With PBE0-D3(BJ)//ωB97X-D3(BJ), we obtain for the gas-phase dissociation CoF3 → CoF2 + F (remark: not checked against measurements) a bond dissociation energy at 0 K of 3.00 eV.
With rev-vdW-DF2, we obtain for CH₂CO on the (111) surface of iridium precovered with 7.8 CO species per nm² (slab cell with a surface area of 1.03 nm²) (remark: this method missed its lab check on clean surfaces; the layer rearranges into a higher form than its reference, and a lower one may exist) an adsorption energy (negative if bound) of -1.13 eV and a change in adsorption energy from the clean surface (positive if weaker) of 0.71 eV.
With PBEsol, we obtain for polar orthorhombic (Pca21) Hf0.5Zr0.5O2 with Ga on 6.25% of the cation sites and Ta on 6.25% of the cation sites (stress-free, one quasi-random Hf14Zr14Ga2Ta2O64 cell, lowest unconstrained path found for polarization reversal in 32 formula units) (remark: not checked against measurements) a switching barrier of 28.3 meV per formula unit.
Calculations on HfI4 adsorbed on amorphous Al₂O₃ surface with an OH density of 7.2 nm⁻² (in-plane cell area 1.11 nm²) with r²SCAN+rVV10 (remark: not checked against measurements; includes a surface proton's move; one patch of a glass that a learned potential made; the slab has a lower form) yield a molecular adsorption energy (negative if bound) of -2.39 eV.
With scalar-relativistic CCSD(T), we obtain for the isolated neutral K–W diatomic system (pair energy minus the sum of the isolated-atom energies, lowest state found) (remark: not checked against measurements; lacks spin-orbit coupling, which matters here) an interaction energy (1 Å apart) of 144.5 eV, an interaction energy (1.1 Å apart) of 93.97 eV, an interaction energy (1.2 Å apart) of 62.39 eV, an interaction energy (1.3 Å apart) of 41.92 eV, an interaction energy (1.4 Å apart) of 28.41 eV and an interaction energy (1.5 Å apart) of 19.19 eV.
With LDA, we obtain for rock salt GaN with Ca on 25% of the cation sites and Ti on 25% of the cation sites (stress-free, one quasi-random Ga24Ca12Ti12N48 cell) (remark: the same calculation in HSE06 missed its lab check) a calculated band gap (counting any defect levels) of 1.45 eV.
Calculations on inward diffusion of N at the Si-terminated MnP-type RhSi(011) surface (axes b < a < c, 1.3 N atoms/nm², from its most stable site up to 2.15 Å deep to that 2.15 to 4.3 Å deep) with BEEF-vdW on rescaled rev-vdW-DF2 geometries (remark: not checked against measurements; a whole plane shifted sideways, so it may depend on the slab's size) yield an overall barrier (without zero-point energy) of 1.58 eV.
With transition-state theory on PBE0-D3(BJ), we obtain for the gas-phase reaction Hf(iBu)Cl3 → HfHCl3 + Me2C=CH2 (remark: not checked against measurements; the saddle lies below the separated products) a log10 of the high-pressure rate constant in s⁻¹ (200 °C) of 1.3, a log10 of the high-pressure rate constant in s⁻¹ (300 °C) of 3.4 and a log10 of the high-pressure rate constant in s⁻¹ (400 °C) of 4.9.
Calculations on the reaction Si-N + NH3 → Si-NH2 + H-N of one molecule with one Si-N bond in Si₅₂N₅₆H₁₆ supercell representing Si-rich amorphous SiN:H with 13 at% H (single site chosen for low TS energy: bond length 1.78 Å, attacked Si bound to 3 N and 1 Si, leaving N bound to 3 Si, Si–N–Si angles of 103° and 113° to the reacting bond) with r²SCAN on r²SCAN+rVV10 geometries (remark: not checked against measurements; the glass is a bond-switching model) yield an energy of the molecule beside the bond before it reacts (relative to the free gas and the empty glass) of -0.67 eV.
Calculations on AlN (wurtzite), Mg content 16.7% and Zr content 16.7% of cation sites (single-domain (0001) epitaxial film, +3% biaxial strain, alloy modeled by one Al₃₂Mg₈Zr₈N₄₈ SQS) with PBEsol (remark: not checked against measurements) yield an elastic constant C11 of 263 GPa, an elastic constant C12 of 119 GPa, an elastic constant C13 of 120 GPa, an elastic constant C33 of 134 GPa and an elastic constant C44 of 109 GPa.
Calculations on the reaction Al(Me-amd)* → Al* + Me-amd* on Al-terminated θ-CuAl2(001) precovered with 8.2 N per nm² (1.46 nm² cell, Me-amd: N,N'-dimethylacetamidinate) with harmonic transition-state theory on optB88-vdW//rev-vdW-DF2 (remark: the same calculation in rev-vdW-DF2 missed its lab check on clean surfaces' barriers; the surface itself rearranges; the layer rearranges into a higher form than its reference, and a lower one may exist; an adsorbed atom has sunk below the surface; the saddle has no imaginary mode on a rigid slab; the search may have missed a lower arrangement of the layer; may include a further rebuilding of the surface; the barrier may be too low, as DFT didn't follow the whole path; DFT didn't follow the whole path) yield a log10 of the backward rate constant in s⁻¹ (300 °C, per site at unit coverages) of 0.4.
With r2SCAN, we obtain for an In atom (with a share of the trapped electrons; neighbours O at 2.13, 2.16, 2.18 and 2.23 Å; nearest metal Zn at 3.03 Å; 1.96 Å from the defect) at an O vacancy (charge 0; the missing O was bonded to 3 In and 1 Zn; nearest metals Zn at 1.9 Å, In at 2.0 Å, In at 2.1 Å, In at 2.3 Å and In at 3.7 Å) in In-Ga-Zn oxide (amorphous, 4:1:1 metal atomic ratio) (remark: a learned potential made the glass; it may ionize in a larger cell) a gain of s electrons in the atom's sphere (relative to the same atom without the defect) of 0.11.
With B2GP-PLYP-D3(BJ)//ωB97X-D3(BJ), we obtain for the gas-phase dissociative ionization e⁻ + GeMe2(NH2) → GeMe(NH2)⁺ + CH3 + 2 e⁻ (remark: not checked against measurements) a thermochemical threshold energy at 0 K of 9.57 eV.
With r2SCAN, we obtain for a Zn atom (bonded to 4 O; 2.68 Å from the defect) (the lower in shift of 2 such) at interstitial H (charge +1; as a hydroxyl; nearest metals Zn at 2.5 Å, Zn at 2.5 Å, Zn at 2.5 Å, Zn at 2.6 Å and Zn at 2.7 Å) in amorphous ternary oxide containing indium and zinc in a mole ratio of 1 to 3 (remark: not checked against measurements; a learned potential made the glass; without the cell's charged background, about 0.2 eV higher per unit of positive charge; with the core hole its sign may differ) an initial-state Zn 1s binding-energy shift (relative to its element's mean in the defect-free film) of -0.17 eV and an initial-state Zn 1s binding-energy shift (relative to the same atom without the defect) of -0.15 eV.
Calculations on a C atom (bonded to 4 C) of gaseous dicobalt hexacarbonyl tert-butylacetylene (CCTBA) (free gas-phase molecule) with r²SCAN+rVV10 yield a shortest bond length C-C of 1.50 Å and a longest bond length C-C of 1.54 Å.
With optB88-vdW//rev-vdW-DF2, we obtain for the reaction step from MoCl₅* and AlH₂* to MoCl₄* and AlH₂Cl* on the Mo(110) facet (remark: the same calculation in rev-vdW-DF2 missed its lab check; only an estimate, as no saddle converged) an activation barrier from the separately adsorbed reactants of 0.29 eV.